When La4Se3O4 (space group Amm2) (-2.4% biaxial strain in the (010) plane) is calculated with DFT (r2SCAN), the mean in-plane stress, positive in tension is -3.751 GPa.
When InGa3P3As (space group R3m) (-1% biaxial strain in the (0001) plane) is calculated with MS0, the mean in-plane stress, positive in tension is -1.759 GPa.
We ran DFT (r2SCAN) on Ba$_3$Lu$_4$O$_9$ (space group R3) ((10$\bar{1}$0) in-plane biaxial strain of +2.4%) and found that its mean in-plane stress, positive in tension is 5.180 GPa.
When Mo$_3$SSe$_4$Te (space group Cm) (biaxially strained by -3.6% in the (100) plane, cell otherwise fixed) is calculated with rVV10, the mean in-plane stress, positive in tension is -6.543 GPa.
When CuAgGeS$_2$Te (space group Cm) (biaxially strained by +3% in the (010) plane, cell otherwise fixed) is calculated with DFT (PBEsol), the mean in-plane stress, positive in tension is 3.963 GPa.
When Sr$_2$AlO$_3$H (space group I4mm) (biaxially strained by +3% in the (110) plane, cell otherwise fixed) is calculated with DFT (r2SCAN), the mean in-plane stress, positive in tension is 6.380 GPa.
When BaCu$_2$GeS$_3$Se (space group P1) ((100) in-plane biaxial strain of -1%) is calculated with PET-OMat-S (machine-learned potential) (remark: doubtful: this method may have relaxed the cell to another structure than the given one), the mean in-plane stress, positive in tension is -0.447 GPa.
We ran DFT (r2SCAN) on full-Heusler Fe$_2$GaV ((001) in-plane biaxial strain of -2.25%) and found that its mean in-plane stress, positive in tension is -11.00 GPa.
When ZrSn$_2$S$_5$Se (space group P3m1) ((0001) in-plane biaxial strain of -1.6%) is calculated with SCAN+rVV10, the mean in-plane stress, positive in tension is -2.766 GPa.
We ran GAM on In$_4$N$_2$PSb (space group P3m1) ((0001) in-plane biaxial strain of -2%) and found that its mean in-plane stress, positive in tension is -1.903 GPa.
We ran DFT (r2SCAN) on In$_2$AlGaSe$_4$ (space group P1) (biaxially strained by +1.6% in the (001) plane, cell otherwise fixed) and found that its mean in-plane stress, positive in tension is 0.953 GPa.